Within r2SCAN+rVV10, MgHg3Te4 (P-43m) is found to have a mean vibrational wavenumber of the Mg sublattice of 226 1/cm, a mean vibrational wavenumber of the Hg sublattice of 58 1/cm and a mean vibrational wavenumber of the Te sublattice of 105 1/cm.